Computed values

- 2H-CrS₂, [112̄0], [0001] shear strain component = +3.6%: HSE06+D3 average nearest-neighbor distance 2.247 Å, minimum first-shell coordination distance d_min of S 2.247 Å, longest S bond length in the first coordination shell 2.247 Å
- ZrIr2Li (space group P4/mmm), on the lattice of ZrIr2Zn: r2SCAN meta-GGA average nearest-neighbor distance 2.743 Å, mean bond length between the Li site and its 12 nearest neighbours 2.812 Å
- Bi₆Cd₄O₁₃ (space group Amm2), using the Ca₄Bi₆O₁₃ cell parameters: r2SCAN meta-GGA average nearest-neighbor distance 2.137 Å, mean bond length between the Cd site and its 7 nearest neighbours 2.443 Å
- Ge₄Pb₅Si₃ (space group P3m1), using the Sn₅Ge₄Si₃ cell parameters: r2SCAN meta-GGA average nearest-neighbor distance 2.551 Å, mean bond length between the Pb site and its 4 nearest neighbours 2.713 Å
- zinc-blende BP, [001], [110] shear strain component = +4.5%: r2SCAN meta-GGA average nearest-neighbor distance 1.935 Å, minimum first-shell coordination distance d_min of P 1.935 Å, longest P bond length in the first coordination shell 1.992 Å
- BaCaMg (space group I4mm), +2% (110) biaxial strain, out-of-plane dimension fixed: r2SCAN meta-GGA average nearest-neighbor distance 3.566 Å, minimum first-shell coordination distance d_min of Ba 3.805 Å, longest Ba bond length in the first coordination shell 4.418 Å
- Y2SSe2 (space group R-3m), on the lattice of Bi2SSe2: HSE06+D3 average nearest-neighbor distance 2.773 Å, mean bond length between the Y site and its 6 nearest neighbours 2.836 Å
- ordered In₀.₅Sc₀.₅N (space group I4̄2d), using the InGaN₂ cell parameters: r2SCAN meta-GGA average nearest-neighbor distance 2.041 Å, mean bond length between the Sc site and its 4 nearest neighbours 2.025 Å
- CGaLa₃ (space group Pm3̄m), using the Gd₃GaC cell parameters: DFT (PBEsol) average nearest-neighbor distance 2.621 Å, mean bond length between the La site and its 2 nearest neighbours 2.421 Å
- Al₄InP₃Se₃ (space group Pmm2), using the Al₄GaP₃Se₃ cell parameters: r2SCAN meta-GGA average nearest-neighbor distance 2.352 Å, mean bond length between the In site and its 4 nearest neighbours 2.504 Å
- TiTa2 (space group I4/mmm), on the lattice of TiV2: r2SCAN meta-GGA average nearest-neighbor distance 2.659 Å, mean bond length between the Ta site and its 13 nearest neighbours 2.824 Å
- CaPbSr₂Te₄ (space group P2/m), uniaxially strained by +1.5% along [001], zero transverse strain: r2SCAN meta-GGA average nearest-neighbor distance 3.283 Å, minimum first-shell coordination distance d_min of Pb 3.284 Å, longest Pb bond length in the first coordination shell 3.308 Å
- LaAlSeS (space group Pm), +1.6% biaxial strain in the (001) plane, other dimensions held: HSE06 hybrid DFT average nearest-neighbor distance 2.605 Å, minimum first-shell coordination distance d_min of La 3.081 Å, longest La bond length in the first coordination shell 3.208 Å
- AgCd₂GaSe₄ (space group Pmn2₁), using the AgCd₂GaS₄ cell parameters: r2SCAN meta-GGA average nearest-neighbor distance 2.414 Å, mean bond length between the Se site and its 4 nearest neighbours 2.505 Å
- Mn2CoGa (space group F-43m), +3.6% biaxial strain in the (001) plane, other dimensions held: r2SCAN meta-GGA average nearest-neighbor distance 2.614 Å, minimum first-shell coordination distance d_min of Ga 2.614 Å, longest Ga bond length in the first coordination shell 2.614 Å
- SnTi₂Zn (space group P4/mmm), using the Ti₂ZnAl cell parameters: r2SCAN meta-GGA average nearest-neighbor distance 2.717 Å, mean bond length between the Sn site and its 12 nearest neighbours 2.886 Å
- Co₃Pt₂ (space group R3̄m), using the Pt₂Cu₃ cell parameters: DFT (PBEsol) average nearest-neighbor distance 2.553 Å, mean bond length between the Co site and its 12 nearest neighbours 2.629 Å
- SiV₂ (space group I4/mcm), using the Mo₂Si cell parameters: r2SCAN meta-GGA average nearest-neighbor distance 2.518 Å, mean bond length between the V site and its 15 nearest neighbours 2.912 Å
- C₃SiTiV (space group P3m1), [112̄0], [11̄00] shear strain component = +2.4%: r2SCAN meta-GGA average nearest-neighbor distance 1.920 Å, minimum first-shell coordination distance d_min of Ti 1.996 Å, longest Ti bond length in the first coordination shell 2.111 Å
- Cl₆HgPdTl₂ (space group C2/m), [001], [010] shear strain component = +1.5%: r2SCAN meta-GGA average nearest-neighbor distance 2.488 Å, minimum first-shell coordination distance d_min of Hg 2.319 Å, longest Hg bond length in the first coordination shell 2.319 Å
- Ag₂Zn (space group I4/mmm), +2.4% (100) biaxial strain, out-of-plane dimension fixed: r2SCAN meta-GGA average nearest-neighbor distance 2.786 Å, minimum first-shell coordination distance d_min of Zn 2.786 Å, longest Zn bond length in the first coordination shell 2.919 Å
- B2 MnPd (space group Pm3̄m), [110], [001] shear strain component = +1.8%: r2SCAN meta-GGA (remark: not the ground state) average nearest-neighbor distance 2.671 Å, minimum first-shell coordination distance d_min of Mn 2.671 Å, longest Mn bond length in the first coordination shell 2.717 Å
- Bi6WO12 (space group R-3), +1.5% shear strain between [1-100] and [11-20]: r2SCAN meta-GGA average nearest-neighbor distance 2.072 Å, minimum first-shell coordination distance d_min of Bi 2.154 Å, longest Bi bond length in the first coordination shell 2.965 Å
- GeO₃Zn ilmenite, biaxially strained by +3% in the (112̄0) plane: r2SCAN meta-GGA average nearest-neighbor distance 1.896 Å, minimum first-shell coordination distance d_min of O 1.854 Å, longest O bond length in the first coordination shell 2.051 Å
- As₄BeCdGe₂ (space group I4̄2m), using the BeZnGe₂As₄ cell parameters: r2SCAN meta-GGA average nearest-neighbor distance 2.297 Å, mean bond length between the Cd site and its 4 nearest neighbours 2.537 Å
- black P (space group Cmce), -2.25% uniaxial strain along [100], other dimensions held: r²SCAN+D3(BJ) average nearest-neighbor distance 2.187 Å, minimum first-shell coordination distance d_min of P 2.187 Å, longest P bond length in the first coordination shell 2.250 Å
- NScSnZr (space group P6₃mc), using the ScTiSnN cell parameters: r2SCAN meta-GGA average nearest-neighbor distance 2.377 Å, mean bond length between the Zr site and its 3 nearest neighbours 2.254 Å
- Al₃IrPt₂ (space group Cmmm), using the IrCu₂Al₃ cell parameters: r2SCAN meta-GGA average nearest-neighbor distance 2.557 Å, mean bond length between the Pt site and its 8 nearest neighbours 2.575 Å
- ordered Sn₀.₁Ge₀.₃Si₀.₆ (space group I4̄m2), uniaxially strained by -3% along [110], zero transverse strain: r2SCAN meta-GGA average nearest-neighbor distance 2.387 Å, minimum first-shell coordination distance d_min of Sn 2.528 Å, longest Sn bond length in the first coordination shell 2.528 Å
- AsCdPSi (space group I2₁2₁2₁), using the MgSiPAs cell parameters: r2SCAN meta-GGA average nearest-neighbor distance 2.351 Å, mean bond length between the Cd site and its 4 nearest neighbours 2.595 Å
- LiCu6Ge (space group P-6m2), on the lattice of PdCu6Ge: r2SCAN meta-GGA average nearest-neighbor distance 2.577 Å, mean bond length between the Li site and its 12 nearest neighbours 2.600 Å
- Al₂STe₂ (space group Imm2): r2SCAN meta-GGA (remark: doubtful: two programs disagree under PBEsol) average nearest-neighbor distance 2.379 Å